* orthorhombic Ca₃La₃Si₄ [Amm2]: r2SCAN N_3d(EF) of Ca in states/(eV·Ca atom) 0.30, N_5d(EF) of La in states/(eV·La atom) 0.58, N_4f(EF) of La in states/(eV·La atom) 0.057, N_3p(EF) of Si in states/(eV·Si atom) 0.23
* Fe2TiGe [P4/mmm]: r2SCAN Fe-site Vzz -4.04 ×10²¹ V/m², iron electric field gradient (EFG) asymmetry parameter 0.21, Ti-site Vzz -2.62 ×10²¹ V/m², titanium electric field gradient (EFG) asymmetry parameter 0.00, size of the Ti NMR quadrupolar coupling CQ 15.6 MHz, Ti NQR frequency ν_NQR (highest line) 3.35 MHz
* Y3IrCu2Al3 [P-62m]: r2SCAN average Bader charge of Y 1.60 e, average Bader charge of Ir -4.17 e, average Bader charge of Cu -1.67 e, average Bader charge of Al 0.91 e
* hexagonal LaCu₃Ga₂ [P6₃/mmc]: r2SCAN bare intraband plasma frequency ħω_p 4.98 eV, smallest eigenvalue of the unscreened plasma frequency tensor 4.52 eV, lowest bulk plasmon energy 13.17 eV, LSPR quality factor −ε′/ε″ (λ = 633 nm) 0.22, opaque-surface solar absorptance α_sol 38 %, visible transmittance T_vis at a film thickness of 10 nm 29 %
* orthorhombic HfAlSi [Cmcm]: r2SCAN Al–Si nearest-neighbor distance 2.57 angstrom, Hf–Si nearest-neighbor distance 2.68 angstrom
* monoclinic Ba₅Pt₅Zn₂ [C2/m]: r2SCAN real dielectric function ε1(633 nm) 2.5, ε2 at 633 nm 12
* MgPd5P [P4/mmm]: r2SCAN width of the photon-energy range with hyperbolic dispersion 0.00 eV, mean ε2 over 800–2500 nm (interband only, no Drude term) 33
* orthorhombic RbInBr₂ [Pmmn]: r2SCAN+rVV10 In–Br nearest-neighbor distance 3.28 angstrom, Rb–Br nearest-neighbor distance 3.35 angstrom